Computed values

compound, space group, case, theory, remark, ΔE_sub [eV]
tetragonal KTlTe₂, #140, "Pb_Tl, site fraction 1/8", DFT-PBEsol, doubtful: it includes the strain energy of another functional's geometry, -0.13
monoclinic Sc₅MoN₆, #12, "O_N (site 2 of 2), site fraction 1/18", DFT-r2SCAN, -, -2.57
Sn3PtS3Se5, P3m1, "In substituting for Sn (site 2 of 3), 1 in 9", r²SCAN+rVV10, -, 0.04
cubic LiScRhSb, #216, "Pd_Rh, site fraction 1/8", DFT-r2SCAN, doubtful, 1.16
monoclinic Pd₇ZnSb₂As₂, #12, "Ga_Zn, site fraction 1/4", BEEF-vdW, doubtful: it includes the strain energy of another functional's geometry, -0.62
monoclinic Y₃Zn₄Al₇, #12, "Hg_Zn (9-fold site), site fraction 1/12", r²SCAN+SOC, doubtful: it includes the strain energy of another functional's geometry, 0.11
MgBeSi2P4, I-4, "Pb substituting for Si (site 2 of 2), 1 in 10", LAK, doubtful: it includes the strain energy of another functional's geometry, 1.44
tetragonal Pd₁₂Zn₃Bi, #123, "Mg_Zn (site 2 of 2), site fraction 1/6", PET-MAD-S 1.6 (machine-learned potential), -, -0.49
hexagonal BaPd₂Al₃, #191, "Ag_Pd, site fraction 1/12", DFT (LDA), doubtful: it includes the strain energy of another functional's geometry, 1.08
NiAs-type CoSb, P63/mmc, "Bi substituting for Sb, 1 in 16", DFT-HSE06, -, 0.87
cubic W₆IrAl, #200, "Sn_Al, site fraction 1/4", DFT-PBEsol, -, 1.36
CuRh2O4, Fd-3m, "Se substituting for O, 1 in 16", DFT-PBEsol, doubtful, 1.77
monoclinic RuAsSe, #4, "Bi_As (site 1 of 2), site fraction 1/12", DFT-HSE06, doubtful: it includes the strain energy of another functional's geometry, 1.53
trigonal InGaAlAs₃, #156, "Sn_As (next to 1 Al and 3 Ga), site fraction 1/12", DFT-HSE06, doubtful: it includes the strain energy of another functional's geometry, 1.99
hexagonal Ba₅Ga₅Sn, #187, "Sr_Ba (14-fold site), site fraction 1/15", DFT-HSE06, -, 0.15
orthorhombic Ba₂SrO₃, #70, "S_O (site 1 of 2), site fraction 1/12", vdW-DF-cx, doubtful: it includes the strain energy of another functional's geometry, 1.92
orthorhombic ordered GaP₀.₇₅As₀.₂₅, #36, "Ge_As, site fraction 1/4", DFT (LDA), doubtful: it includes the strain energy of another functional's geometry, 1.26
15R-SiC, #160, "Ge_Si (site 5 of 5), site fraction 1/35", MACE-MPA-0 (machine-learned potential), doubtful: the cell isn't fully relaxed, 1.35
orthorhombic LaZr₂NiN₄, #63, "Zn_Ni, site fraction 1/4", SOGGA, doubtful: it includes the strain energy of another functional's geometry, 0.16
tetragonal Cu₉GaAl₂, #123, "Si_Al, site fraction 1/8", DFT-PBEsol, -, 0.41
cubic Laves phase TiCr₂, -, "Zr_Cr, site fraction 1/16", DFT-HSE06, -, 1.12
tetragonal SrZn₂Al₆, #123, "La_Sr, site fraction 1/4", PET-MAD-S 1.6 (machine-learned potential), -, -0.77
tetragonal Nb₃Al₅, #123, "Pb_Al (next to 6 Al and 6 Nb), site fraction 1/20", DFT-PBEsol, -, 1.99
monoclinic Cd₆S₅Se, #10, "P_S (site 3 of 3), site fraction 1/10", DFT-r2SCAN, -, 2.35
hexagonal Zr₅NiSb₃, #193, "Zn_Ni, site fraction 1/4", DFT-PBEsol, -, -0.06
tetragonal Nb₂RhCo₂, #127, "Ni_Rh, site fraction 1/6", r²SCAN+rVV10, -, 0.85
tetragonal BaPtSi₃, #107, "Pd_Pt, site fraction 1/5", PET-OMat-S (machine-learned potential), -, 0.62
monoclinic Sr₃Ag₃Zn₈, #12, "Ga_Zn (5-fold site), site fraction 1/16", DFT-HSE06, -, -0.38
CrPd9Ag2, P4/mmm, "Mo substituting for Cr, 1 in 4", DFT-PBEsol, not the ground state; doubtful, -0.60
Ag3PSe4, Pmn21, "Ti substituting for P, 1 in 4", DFT-HSE06, doubtful: it includes the strain energy of another functional's geometry, -1.99
monoclinic Sr₂CaSnTe₄, #10, "Bi_Sn, site fraction 1/4", rev-vdW-DF2, doubtful: it includes the strain energy of another functional's geometry, 1.37
rocksalt SnSe, #225, "Lu_Sn, site fraction 1/16", r²SCAN+SOC, doubtful, -3.03